Computed values

Within DFT-PBE, GeSi$_{2}$O$_{6}$ (No. 21) (-0.8% uniaxial strain along [001]) (remark: doubtful: the differences between the cells may be largely numerical noise or rounding) is found to have an average electron effective mass of 0.54 m_e.
Within PBEsol+D3(BJ), Li$_{3}$Ag$_{2}$F$_{5}$ (No. 71) (+1.6% biaxial strain in the (001) plane, other dimensions held) is found to have an average electron effective mass of 0.85 m_e.
Li$_{8}$HfO$_{6}$ (No. 148) was studied in DFT-PBE (remark: doubtful), where its average electron effective mass equals 1.52 m_e.
Ag3VO4 (C2/c) was studied in DFT-r2SCAN, where its average electron effective mass equals 1.47 m_e.
rhombohedral aluminum carbide (-1.5% biaxial strain in the (0001) plane) was studied in DFT (LDA), where its average electron effective mass equals 0.34 m_e.
Within DFT-r2SCAN, Ga$_{3}$P$_{2}$As (No. 44) (remark: doubtful) is found to have an average electron effective mass of 0.31 m_e.
Within DFT-PBEsol, Ga$_{2}$Al$_{2}$SnO$_{8}$ (No. 12) (+2% biaxial strain in the (001) plane) is found to have an average electron effective mass of 0.31 m_e.
Al$_{4}$SiO$_{8}$ (No. 12) (at 1.5 GPa) was studied in vdW-DF-C09, where its average electron effective mass equals 0.39 m_e.
Within revPBE, an atomically thin sheet of ordered Sn$_{0.5}$Ge$_{0.5}$Te (+4% biaxial strain in its plane) is found to have an average electron effective mass of 0.13 m_e.
bismuth oxybromide (No. 129) (on the lattice of BiOCl) was studied in DFT (LDA), where its average electron effective mass equals 0.46 m_e.
SnSi$_{5}$C$_{6}$ (No. 5) (+2.4% biaxial strain in the (100) plane) was studied in GFN1-xTB (tight binding) (remark: doubtful), where its average electron effective mass equals 0.45 m_e.
Sc$_{2}$In$_{3}$GaN$_{6}$ (No. 8) (-2.4% biaxial strain in the (001) plane) was studied in DFT-PBEsol, where its average electron effective mass equals 0.24 m_e.
Within DFT-r2SCAN, ordered Sn$_{0.5}$Si$_{0.5}$O$_{2}$ (No. 51) (on the lattice of GeSiO4) is found to have an average electron effective mass of 0.62 m_e.
Within GLLB-SC, MgGeO$_{2}$ (No. 62) is found to have an average electron effective mass of 0.67 m_e.
Within DFT-PBEsol, ordered SrHf$_{0.5}$Ti$_{0.5}$O$_{3}$ (No. 87) (remark: doubtful) is found to have an average electron effective mass of 0.77 m_e.
ordered Ge$_{0.7}$Si$_{0.3}$ (No. 160) was studied in GFN1-xTB (tight binding) (remark: doubtful: the gap is so narrow that the bands may be inverted), where its average electron effective mass equals 0.34 m_e.